First-principles data

Formula	Space group	System	Functional	Remark	Seebeck coefficient S at T = 900 K and doping concentration 1e+18 cm⁻³ [uV/K]	Seebeck coefficient S at T = 900 K and doping concentration 1e+19 cm⁻³ [uV/K]	Seebeck coefficient S at T = 900 K and doping concentration 1e+20 cm⁻³ [uV/K]	Seebeck coefficient S at T = 900 K and doping concentration 1e+21 cm⁻³ [uV/K]
AgDyTe2	P-421m	free holes	r2SCAN with spin–orbit coupling	The undoped crystal's own electrons and holes change the coefficient by 10 μV/K or more up to 10¹⁸ per cm³ at 900 K, and the second set's often at heavier doping and lower temperature too. Those values hang on the gap, and on giving electrons and holes the same relaxation time. r2SCAN usually makes a gap too narrow. In the DFT code and without spin-orbit coupling, HSE06 gives these bands a gap of 1.42 eV	594	425	242	112
Cd3ZnS4	P-43m	holes	HSE06 with spin–orbit coupling	-	752	553	357	172
HfMgN2	I41/amd	free holes	HSE06 with spin–orbit coupling	-	649	452	263	124
CaPtP	Pmc21	electrons	r2SCAN with spin–orbit coupling	The undoped crystal's own electrons and holes change the coefficient by 10 μV/K or more up to 10²⁰ per cm³ at 300 K, up to 10²⁰ at 600 K and up to 10²¹ at 900 K, and the second set's often at heavier doping and lower temperature too. Those values hang on the overlap, and on giving electrons and holes the same relaxation time. r2SCAN can close a real gap. HSE06 gives these bands no gap	-43	-44	-61	-104
C4H9NaO7	P-1	electrons	HSE06 with spin–orbit coupling	-	-728	-529	-330	-125
Hg2(H4TeO6)(H6TeO6)·2H2O	P-1	holes	r2SCAN with spin–orbit coupling	-	746	548	349	148
Al11NO15	P1	free holes	HSE06 with spin–orbit coupling	-	784	585	387	189
Ba2Li3N4Nb	C2/c	electrons as charge carriers	HSE06 with spin–orbit coupling	-	-773	-575	-376	-179